DFT (PBEsol) gives Ba₂Cu₃P₃ in Immm, orthorhombic a density of states within about 0.4 eV of the Fermi level of 0.339 states/eV per atom.
DFT (PBEsol) predicts that Ni₅CuIn₉ in P31m, trigonal has an elastic constant C33 of 218.5 GPa, an elastic constant C44 of 58.12 GPa, a Poisson's ratio (Hill average) of 0.287, a longitudinal speed of sound in a polycrystal of 4.505 km/s, a transverse speed of sound in a polycrystal of 2.464 km/s and an elastic Debye temperature of 315.0 K.
hybrid DFT (HSE06) gives SnGe2C3Si2 in P1 (+2.4% biaxial strain in the (001) plane) a lattice constant a of 4.983 Å, a lattice constant b of 4.993 Å, a lattice constant c of 5.793 Å, a density of 5.061 g/cm³, a mean distance to the nearest neighbour of 2.020 Å and a shortest distance from Si to its first shell of neighbours of 1.917 Å.
DFT (r2SCAN) predicts that Cu₂GeS₃ in Cm, monoclinic (Imm2 ordering) has a volume of 18.3 Å³/atom.
DFT (r2SCAN) predicts that Cu₄Ni in I4/mmm, tetragonal has a density of 9.283 g/cm³, a mean distance to the nearest neighbour of 2.493 Å, a lattice constant a of 2.513 Å, a lattice constant c of 17.73 Å and a mean distance from the Cu site to its 12 nearest neighbours of 2.516 Å.
TM gives Pd5PbSb in P4/mmm (remark: doubtful) a refractive index at 589 nm of 2.307.
DFT (r2SCAN) predicts that W₂CoAg₄Cu in P4/mmm, tetragonal has a formation energy of 0.93 eV/atom.
r²SCANh gives In₇Te₁₀ in R32, rhombohedral (biaxially strained by +1.5% in the (0001) plane) a calculated smallest direct gap of 1.851 eV.
hybrid DFT (HSE06) predicts that CdAg₃ in P6₃/mmc, hexagonal (biaxially strained by +1.5% in the (0001) plane) has a calculated band gap of 0.00 eV.
DFT (PBEsol) predicts that HfTiCr4 in Pmma (-3% uniaxial strain along [100]) has a calculated band gap of 0.00 eV.
hybrid DFT (HSE06) predicts that Gd₂Ni₈SiGe in Immm, orthorhombic has a density of states within about 0.4 eV of the Fermi level of 0.394 states/eV per atom, a spin polarisation near the Fermi level of 5.37 % and a largest spin moment on one atom of 7.140 μB.
DD-r²SCANH gives MgMnTeO₆ in P312, trigonal (remark: not the ground state) a net magnetic moment of 0.33 μB/atom.
DFT (LDA) predicts that spinel ZnGa₂O₄ (-0.8% uniaxial strain parallel to [001]) has a mean electron effective mass of 0.24 m_e.
hybrid DFT (HSE06) gives InAl₃N₂P₂ in P3m1, trigonal (remark: doubtful: it includes the strain energy of another functional's geometry) a formation energy of -0.50 eV/atom.
rev-vdW-DF2 predicts that CdSnO₂ in Pmn2₁, orthorhombic (-0.75% uniaxial strain parallel to [010]) has an energy relative to the unstrained cell of 0.191 meV/atom and a uniaxial stress, positive in tension of -0.292 GPa.
hybrid DFT (HSE06) gives NbFeNi in Pma2, orthorhombic a calculated band gap of 0.00 eV.
DFT (r2SCAN) gives NbMoNi3Al3 in Pmm2 a lattice constant a of 4.162 Å, a lattice constant b of 4.235 Å, a lattice constant c of 6.063 Å, a density of 6.929 g/cm³ and a mean distance to the nearest neighbour of 2.508 Å.
PET-OMat-S (machine-learned potential) predicts that Al₂SSe₂ in Cc, monoclinic (constrained to the Ga₂SSe₂ lattice) has a shear modulus (Hill average) of 21.06 GPa, a Young's modulus (Hill average) of 49.50 GPa, a Poisson's ratio (Hill average) of 0.175, a longitudinal speed of sound in a polycrystal of 4.094 km/s, a transverse speed of sound in a polycrystal of 2.569 km/s and an elastic Debye temperature of 286.5 K.
WC predicts that KIBr₂ in P6₃/mmc, hexagonal (remark: doubtful) has a hole mass (harmonic mean over directions) of 2.019 m_e.
HSE06+D3 predicts that Mg₂CdI₆ in C2/m, monoclinic (P = 8 GPa) has a calculated smallest direct gap of 3.092 eV and a hole mass (harmonic mean over directions) of 0.660 m_e.
HSE06+D3 predicts that In2Ga4Te5Se in Cm (-1.5% biaxial strain in the (010) plane) has a volume of 30.9 Å³/atom.
Measurements on unstrained SnO2 (P42/mnm) find a refractive index of 2.09 (at 589 nm). SCAN gives α-PbO2-type SnO2 in Pbcn (-4.5% biaxial strain in the (100) plane) an onset of strong absorption (10 per μm) of 4.318 eV, a reflectance at 589 nm of 12.17 %, a refractive index at 589 nm of 2.071, an extinction coefficient at 589 nm of 0.001, a refractive index at 193 nm of 2.248 and an extinction coefficient at 193 nm of 0.506.
PET-OMat-S (machine-learned potential) gives NbCu₂ in Immm, orthorhombic (remark: doubtful: it relaxed to a cell whose proportions differ from the given one's by over 8%) a volume of 14.0 Å³/atom.
LAK gives RhSbTe in Pmn21 a reflectance at 589 nm of 51.84 %, a refractive index at 589 nm of 4.837, an extinction coefficient at 589 nm of 2.471, a refractive index at 193 nm of 1.507 and an extinction coefficient at 193 nm of 1.673.